tetragonal yttrium disilicide / r2SCAN / electronic density of states near the Fermi level (within about 0.4 eV) 0.412 states/eV per atom
Pt7Sb (#225) / rev-vdW-DF2 / electronic density of states near the Fermi level (within about 0.4 eV) 1.018 states/eV per atom
NbW3Se5Te3 (#8), neutral selenium-site vacancy (site 1 of 5), 24 atoms/cell / r2SCAN-L / electronic density of states near the Fermi level (within about 0.4 eV) 0.300 states/eV per atom
TaWV2S8 (#25) / vdW-DF2 / electronic density of states near the Fermi level (within about 0.4 eV) 0.460 states/eV per atom / spin polarization near EF -9.39 % / maximum site-projected spin moment 1.140 Bohr magnetons
Y5Rh2Ag (Fmmm), Cu substituting for Ag, 1 in 4 / HSE06 / electronic density of states near the Fermi level (within about 0.4 eV) 0.709 states/eV per atom
Co5Ge3 (#65) / r2SCAN / electronic density of states near the Fermi level (within about 0.4 eV) 0.602 states/eV per atom / spin polarization near EF -4.12 % / maximum site-projected spin moment 1.043 Bohr magnetons
VWCr2 (P4/mmm) / HSE06 / electronic density of states near the Fermi level (within about 0.4 eV) 0.495 states/eV per atom
HfNi2Si2 (#139) / vdW-DF-cx / electronic density of states near the Fermi level (within about 0.4 eV) 0.561 states/eV per atom
Y3CuAl3 (P-1), Si substituting for Al (next to 2 Al), 1 in 12 / HSE06 / electronic density of states near the Fermi level (within about 0.4 eV) 0.564 states/eV per atom
TiSn2TaSe8 (#12) / r2SCAN+SOC / electronic density of states near the Fermi level (within about 0.4 eV) 0.317 states/eV per atom
Cu3SbS4 (Pmn21), Sn substituting for Cu (site 2 of 2), 1 in 12 / HSE06 / electronic density of states near the Fermi level (within about 0.4 eV) 0.109 states/eV per atom
Ba2Pt3ZnSi4 (#21), lanthanum-for-barium substitution, 1-in-6 replacement / PBEsol / electronic density of states near the Fermi level (within about 0.4 eV) 0.451 states/eV per atom
Y4Ir4Ga (#12), neutral gallium antisite on the iridium site (10-fold site), 27 atoms/cell / TM / electronic density of states near the Fermi level (within about 0.4 eV) 0.628 states/eV per atom
Mn2PtNi5 (Pbam), Au substituting for Pt, 1 in 4 / SOGGA / electronic density of states near the Fermi level (within about 0.4 eV) 1.105 states/eV per atom / spin polarization near EF 8.03 % / total spin moment per cell 38.46 Bohr magnetons / maximum site-projected spin moment 3.343 Bohr magnetons
ZrInSb2 (#38), neutral indium antisite on the zirconium site, 24 atoms/cell / HSE06 / electronic density of states near the Fermi level (within about 0.4 eV) 0.365 states/eV per atom
SrCa2YPd (#10) / r2SCAN / electronic density of states near the Fermi level (within about 0.4 eV) 0.843 states/eV per atom